Calculated properties

r2SCAN meta-GGA predicts that TbPt4In (F-43m) has a heat of formation of -0.89 eV per atom.
r2SCAN meta-GGA predicts that Tl₂Zn₃RuF₁₂ (No. 166) has a heat of formation of -2.28 eV per atom.
r2SCAN+rVV10 gives Rb₂LiNbCl₆ (No. 12) a heat of formation of -2.01 eV per atom.
r2SCAN meta-GGA gives Ta₂Ru₃Ge₂ (No. 160) a heat of formation of -0.47 eV per atom.
r2SCAN meta-GGA gives NbNiSi₂ (No. 129) a heat of formation of -0.59 eV per atom.
r2SCAN meta-GGA gives Li₂MnNpS₄ (No. 10) a heat of formation of -1.55 eV per atom.
r2SCAN meta-GGA predicts that Ca2[B3O3(OH)6](OH)·3H2O (P-1) has a heat of formation of -1.77 eV per atom.
r2SCAN+rVV10 gives C₁₈H₂₀Au₂N₈ (No. 2) a heat of formation of -0.01 eV per atom.
r2SCAN meta-GGA predicts that Nb₄C₂BiAs (No. 187) has a heat of formation of -0.53 eV per atom.
r2SCAN+rVV10 predicts that Na₂Pa₂ZrSe₆ (No. 12) has a heat of formation of -1.53 eV per atom.
r2SCAN+rVV10 gives Tl₃AcSc₂Se₆ (No. 12) a heat of formation of -1.49 eV per atom.
r2SCAN meta-GGA predicts that Y₃Au₇Ge₄ (No. 12) has a heat of formation of -0.60 eV per atom.
r2SCAN meta-GGA gives Au₂Ga₃ (No. 164) a heat of formation of -0.13 eV per atom.
r2SCAN meta-GGA gives Ca(HF₂)F (No. 64) a heat of formation of -3.21 eV per atom.
r2SCAN+U predicts that BiCrO₄ (No. 63) has a heat of formation of -1.64 eV per atom.
r2SCAN meta-GGA predicts that Ti₃CP (No. 63) has a heat of formation of -1.15 eV per atom.
r2SCAN+rVV10 gives C₃H₆P₂O₃ (No. 31) a heat of formation of -0.48 eV per atom.
r2SCAN+U predicts that UMoO₅ (No. 15) has a heat of formation of -2.66 eV per atom.
r2SCAN meta-GGA predicts that Ag₂AuPS₄ (No. 42) has a heat of formation of -0.18 eV per atom.
r2SCAN meta-GGA gives Cu₂ZnO₄ (No. 141) a heat of formation of -0.90 eV per atom.
r2SCAN meta-GGA predicts that Hf₃NbC₄ (No. 65) has a heat of formation of -0.99 eV per atom.
r2SCAN meta-GGA gives Cs₂LiF₃ (No. 12) a heat of formation of -2.96 eV per atom.
r2SCAN+rVV10 predicts that InVSe₂ (No. 8) has a heat of formation of -0.73 eV per atom.
r2SCAN+rVV10 predicts that K₃USe₄ (No. 13) has a heat of formation of -1.50 eV per atom.
r2SCAN meta-GGA predicts that La₂Ni₁₂P₅ (No. 11) has a heat of formation of -0.71 eV per atom.
r2SCAN+rVV10 predicts that RhTh4Te2Se (P2/m) has a heat of formation of -1.33 eV per atom.
r2SCAN meta-GGA predicts that LaFe₅As₃ (No. 63) has a heat of formation of -0.40 eV per atom.
r2SCAN meta-GGA predicts that CaCrO₄ (No. 63) has a heat of formation of -2.49 eV per atom. Experiment gives CaCrO4 (tetragonal, I41/amd) a formation enthalpy of -1379 kJ/mol.
r2SCAN meta-GGA gives Li2NbCl6 (Pnnm) a heat of formation of -1.76 eV per atom.
r2SCAN meta-GGA predicts that Ba₂AgSn₃ (No. 69) has a heat of formation of -0.67 eV per atom.
r2SCAN meta-GGA predicts that SrPtSn₄ (No. 63) has a heat of formation of -0.47 eV per atom.
r2SCAN meta-GGA predicts that Mg₁₄AlSi (No. 38) has a heat of formation of 0.04 eV per atom.